| Compound | Case | Method | Remark | Reactive adsorption energy E_ads vs. gas-phase adsorbate (more negative = stronger binding) [eV] |
|---|---|---|---|---|
| MeSH adsorbed on bare β-Mo2N(001) | coverage 0.69 per nm², reacted: split into CH3S (on Mo) and H (on Mo), 1 S-H bond opened | vdW-DF2 | the same calculation in r2SCAN+rVV10 missed its lab check; the surface is metastable, as it has a lower form; other products may be lower | -1.88 |
| CH3COOH adsorbed on clean AlN(10-10) | coverage 1.08 per nm², reacted: split into C2H3O2 (on Al) and H (on N), 1 O-H bond opened | r2SCAN+rVV10 | not checked against measurements; other products may be lower | -4.76 |
| SiH₃(NiPr₂) adsorbed on germanium (100)-(2×1) terminated with one Cl per dimer atom | coverage 0.78 per nm², reacted: split into SiC6H16NCl (with Cl from the surface, unbound) and H (on Ge), 1 Si-H bond opened | ωB97M-V//r2SCAN+rVV10 | not checked against measurements; other products may be lower | -1.16 |
| OH adsorbed on hydroxylated wurtzite ZnO(10-10), with 3.0 terminal OH, 3.0 bridging OH and 3.0 H2O per nm² | coverage 0.75 per nm², reacted: OH2 (with H from the surface, unbound) | r2SCAN+rVV10 | not checked against measurements; other products may be lower | -0.92 |
| GeH₄/W(110), clean surface | coverage 0.88 per nm², reacted: split into GeH (on W) and 3 × H (on W), 3 Ge-H bonds opened | r2SCAN+rVV10 | this method missed its lab check | -4.85 |
| acetylacetone (enol) adsorbed on bare TiN(111), ending in Ti | coverage 1.08 per nm², reacted: split into C5H7O2 (on Ti) and H (on Ti), 1 O-H bond opened | r2SCAN+rVV10 | this method missed its lab check; the slab's magnetism is unchecked; the slab's magnetism is probably much exaggerated; other products may be lower | -7.08 |
| AlHMe2 adsorbed on bare Ir(111) | coverage 0.98 per nm², reacted: split into AlCH3 (on Ir), H (on Ir) and CH3 (on Ir), 1 Al-H and 1 Al-C bonds opened | r2SCAN+rVV10 | this method missed its lab check; counts from the monomer, though the vapour can be largely dimers; other products may be lower | -3.95 |
| AlMe2Cl adsorbed on Si0.5Ge0.5(100)-(2×1), with one Cl on each dimer atom | coverage 0.82 per nm², reacted: split into AlCH3Cl2 (with Cl from the surface, on Cl) and CH3 (on Si), 1 Al-C bond opened | rev-vdW-DF2//r2SCAN+rVV10 | not checked against measurements; one random arrangement of the alloy; counts from the monomer, though the vapour can be largely dimers; other products may be lower | -1.34 |
| trisilylamine adsorbed on Mo(110), with half a layer of O in threefold hollows (2×1) | coverage 0.89 per nm², reacted: split into Si3NH6 (on Mo and O) and 3 × H (on Mo), 3 Si-H bonds opened | vdW-DF2 | not checked against measurements; other products may be lower | -1.70 |
| BuSH adsorbed on bare RuAl(110) | coverage 1.00 per nm², reacted: split into C4H9S (on Ru) and H (on Ru), 1 S-H bond opened | vdW-DF2 | the same calculation in r2SCAN+rVV10 missed its lab check; other products may be lower | -1.97 |
| MoO₂Cl₂/Cu(100), clean surface | coverage 0.99 per nm², reacted: split into MoO2Cl (on Cu) and Cl (on Cu), 1 Mo-Cl bond opened | vdW-DF2 | the same calculation in r2SCAN+rVV10 missed its lab check; other products may be lower | -1.00 |
| SiH(NMe2)3 adsorbed on bare NiSi(010), in the setting Pnma, whose b is the shortest axis | coverage 0.89 per nm², reacted: split into SiC6H18N3 (on Si) and H (on Ni), 1 Si-H bond opened | vdW-DF2 | not checked against measurements; the thin slab distorts; the surface is metastable, as it has a lower form; other products may be lower | -0.65 |
| ClF₃ adsorbed on silicon (100)-(2×1) terminated with one F per dimer atom | coverage 0.85 per nm², reacted: split into Cl (on Si) and 3 × F (on Si), 3 Cl-F bonds opened | r2SCAN+rVV10 | not checked against measurements; other products may be lower | -11.68 |
| CO adsorbed on GaN(0001) with OH on 3/4 of the top Ga atoms and H₂O on the remaining 1/4 | coverage 0.95 per nm², reacted: CHO2 (with OH from the surface, on Ga) | ωB97M-V//r2SCAN+rVV10 | not checked against measurements; the slab has an unscreened polarization field; the surface is metastable, as it has a lower form; other products may be lower | -0.64 |
| SiCl₄ on the (101) surface of α-cristobalite SiO₂ carrying 4.9 OCH₃ groups per nm² | coverage 0.61 per nm², reacted: split into SiCl3 (on O) and CH3Cl (with CH3 from the surface, unbound), 1 Si-Cl bond opened | ωB97M-V//r2SCAN+rVV10 | not checked against measurements; other products may be lower | -1.27 |
| SiMe3(OEt) adsorbed on bare Ru(0001) | coverage 0.99 per nm², reacted: split into SiC4H11O (on Ru) and CH3 (on Ru), 1 Si-C bond opened | vdW-DF2 | the same calculation in r2SCAN+rVV10 missed its lab check; other products may be lower | -0.33 |